{"formula": "otherwise H-covered Si(001)-2×1 with rebonded SB steps", "case": "reaction P(SiH3)3(g) → P(SiH3)2* + SiH3* (dissociative adsorption) at two neighbouring rebonded atoms at a step's foot (bare Si and bare Si), 4.73 nm² cell", "xc": "transition-state theory on rev-vdW-DF2//r2SCAN+rVV10", "remark": "r2SCAN+rVV10 missed its lab check on barriers", "common logarithm of the rate constant in s⁻¹ for the adsorbed reactant to cross the barrier at 400 °C": 11.8, "common logarithm of the rate constant in s⁻¹ for the adsorbed reactant to cross the barrier at 600 °C": 11.9, "common logarithm of the rate constant in s⁻¹ for the adsorbed reactant to cross the barrier at 800 °C": 12.0, "common logarithm of the rate constant in s⁻¹ for the adsorbed reactant to cross the barrier at 1000 °C": 12.1}
{"formula": "GaN(101̄0) fully covered by NH₂ on the top Ga sites and H on the top N sites, one per site", "case": "reaction N-H* + N-GaMe2* → (N)2GaMe* + CH4 (later ligand exchange; following N-H* + GaMe3 → N-GaMe2* + CH4; the grafted Ga is bonded to one N and one NH2 of the surface), surface cell area 0.99 nm²", "xc": "transition-state theory on ωB97M-V//r2SCAN+rVV10", "remark": "r2SCAN+rVV10 missed its lab check on barriers; a lower path may exist", "log10 of the rate constant in s⁻¹ at 100 °C": -12.1, "log10 of the rate constant in s⁻¹ at 200 °C": -6.9, "log10 of the rate constant in s⁻¹ at 300 °C": -3.5, "log10 of the rate constant in s⁻¹ at 400 °C": -1.1}
{"formula": "clean Si(001)-(2×1) with one Ga atom in the nearest equivalent top-layer site not bonded to the reaction site", "case": "reaction SiH3CH3(g) → SiH2CH3* + H* (dissociative adsorption) at the two atoms of one dimer (bare Si and bare Si), surface cell area 2.36 nm²", "xc": "transition-state theory on r2SCAN+rVV10", "remark": "this method missed its lab check on barriers", "common logarithm of the rate constant in s⁻¹ for the adsorbed reactant to cross the barrier at 800 °C": 10.9, "common logarithm of the rate constant in s⁻¹ for the adsorbed reactant to cross the barrier at 1000 °C": 11.0}
{"formula": "otherwise H-covered Ge/Si(001)-(2×1) with 1 ML Ge", "case": "reaction PHC(CH3)3* → PH2* + CH2C(CH3)2(g) (β-hydride elimination; the group's β H atom goes to the P atom that bore the alkyl) at the two atoms of one dimer (Ge-PHC(CH3)3 and Ge-H), surface cell area 2.36 nm²", "xc": "transition-state theory on rev-vdW-DF2//r2SCAN+rVV10", "remark": "not checked against measurements; a lower path may exist", "log10 of the rate constant in s⁻¹ at 400 °C": -2.8, "log10 of the rate constant in s⁻¹ at 600 °C": 1.2, "log10 of the rate constant in s⁻¹ at 800 °C": 3.7, "log10 of the rate constant in s⁻¹ at 1000 °C": 5.4}